DFT-r2SCAN run on a-Ga₂O₃, O atom (bonded to 3 Ga; 2.42 Å from the defect) at an O vacancy (charge +2; the missing O was bonded to 3 Ga; nearest metals Ga at 1.6 Å, Ga at 2.1 Å, Ga at 2.2 Å, Ga at 3.1 Å and Ga at 3.3 Å) (remark: such values missed their lab check; a learned potential made the glass; includes a lasting rearrangement of the glass) finished: quadrupole coupling C_Q of ¹⁷O = 5.57 MHz, field-gradient asymmetry η = 0.73
DFT-r2SCAN run on amorphous ternary oxide containing indium and zinc in a mole ratio of 2 to 1, O atom (bonded to 3 In and 1 Zn; 3.49 Å from the defect) at interstitial H (charge +1; as a hydroxyl; nearest metals Zn at 2.4 Å, Zn at 2.6 Å, In at 2.7 Å, In at 2.9 Å and In at 2.9 Å) (remark: such values missed their lab check; a learned potential made the glass) finished: quadrupole coupling C_Q of ¹⁷O = 1.22 MHz, field-gradient asymmetry η = 0.87
DFT-r2SCAN run on amorphous ternary oxide containing indium and gallium in a mole ratio of 1 to 1, O atom (bonded to 3 In and 1 Ga; 3.38 Å from the defect) at interstitial H (charge -1; as H on metal; nearest metals In at 1.8 Å, In at 2.0 Å, Ga at 3.1 Å, Ga at 3.5 Å and Ga at 3.7 Å) (remark: such values missed their lab check; a learned potential made the glass; usually not the lowest form at this charge) finished: quadrupole coupling C_Q of ¹⁷O = 1.96 MHz, field-gradient asymmetry η = 0.61
LAK on r²SCAN geometries run on amorphous In-Ga-Zn oxide (In:Ga:Zn = 1:4:1), O atom (bonded to 3 Ga; 2.71 Å from the defect) at interstitial H (charge -1; as H on metal; nearest metals Ga at 1.7 Å, Ga at 1.8 Å, Ga at 2.7 Å, Ga at 2.9 Å and Zn at 3.2 Å) (remark: such values missed their lab check; a learned potential made the glass; usually not the lowest form at this charge) finished: quadrupole coupling C_Q of ¹⁷O = 5.44 MHz
r²SCAN with semicore states run on amorphous ternary oxide containing indium and zinc in a mole ratio of 5 to 1, O atom (bonded to 2 In and 2 Zn at 1.93 to 2.49 Å), non-defective cell, melt-quench realization 7 (remark: such values missed their lab check; a learned potential made the glass) finished: quadrupole coupling C_Q of ¹⁷O = -2.88 MHz
LAK on r²SCAN geometries run on amorphous oxide with a metal composition of In:Ga:Zn = 2:3:1, O atom (bonded to 2 In and 1 Ga; to 3 In and 1 Ga without the defect; 3.43 Å from the defect) at interstitial H (charge -1; as a hydroxyl; nearest metals In at 2.6 Å, Ga at 2.6 Å, In at 2.7 Å, Ga at 2.8 Å and In at 2.8 Å) (remark: such values missed their lab check; a learned potential made the glass; metals trap two of the electrons, and in HSE06 such forms are almost never as stable as charge +1; includes a lasting rearrangement of the glass) finished: quadrupole coupling C_Q of ¹⁷O = 4.97 MHz
r²SCAN with semicore states run on amorphous ternary oxide containing indium and gallium in a mole ratio of 1 to 2, O atom (bonded to 2 In and 1 Ga at 1.85 to 2.16 Å), non-defective cell, melt-quench realization 6 (remark: such values missed their lab check; a learned potential made the glass) finished: quadrupole coupling C_Q of ¹⁷O = 5.15 MHz
HSE06 on r²SCAN geometries run on amorphous ternary oxide containing indium and zinc in a mole ratio of 1 to 2, O atom (bonded to 4 In; 3.72 Å from the defect) at interstitial H (charge -1; as H on metal; nearest metals Zn at 1.8 Å, In at 1.9 Å, In at 2.3 Å, Zn at 2.8 Å and Zn at 3.2 Å) (remark: such values missed their lab check; a learned potential made the glass; usually not the lowest form at this charge; includes a lasting rearrangement of the glass) finished: quadrupole coupling C_Q of ¹⁷O = -0.66 MHz
HSE06 on r²SCAN geometries run on amorphous ternary oxide containing gallium and zinc in a mole ratio of 5 to 1, O atom (bonded to 3 Ga; 3.57 Å from the defect) at an O vacancy (charge +2; the missing O was bonded to 3 Ga; nearest metals Ga at 2.0 Å, Ga at 2.2 Å, Ga at 2.2 Å, Ga at 3.1 Å and Ga at 3.6 Å) (remark: such values missed their lab check; a learned potential made the glass) finished: quadrupole coupling C_Q of ¹⁷O = 6.00 MHz
LAK on r²SCAN geometries run on a-InGaZnO₄, O atom (bonded to 2 In, 1 Ga and 1 Zn; 3.44 Å from the defect) at an O vacancy with one H 3.4 Å away (charge -1; as H on metal; the missing O was bonded to 3 In and 1 Ga; the metals nearest to the vacant site are Ga at 1.5 Å, Zn at 1.9 Å, Ga at 2.2 Å, Zn at 3.2 Å and Ga at 3.3 Å) (remark: such values missed their lab check; a learned potential made the glass; metals trap two of the electrons, and in HSE06 such forms are almost never as stable as charge +1) finished: quadrupole coupling C_Q of ¹⁷O = 1.88 MHz
HSE06 on r²SCAN geometries run on amorphous ternary oxide containing indium and gallium in a mole ratio of 1 to 5, O atom (bonded to 3 Ga; 3.72 Å from the defect) at interstitial H (charge -1; as H on metal; nearest metals Ga at 1.6 Å, Ga at 1.9 Å, Ga at 2.6 Å, Ga at 2.9 Å and Ga at 3.0 Å) (remark: such values missed their lab check; a learned potential made the glass; usually not the lowest form at this charge) finished: quadrupole coupling C_Q of ¹⁷O = 5.10 MHz
r²SCAN with semicore states run on amorphous oxide with a metal composition of In:Ga:Zn = 4:1:1, O atom (bonded to 4 In at 2.07 to 2.41 Å), non-defective cell, melt-quench realization 7 (remark: such values missed their lab check; a learned potential made the glass) finished: quadrupole coupling C_Q of ¹⁷O = 2.51 MHz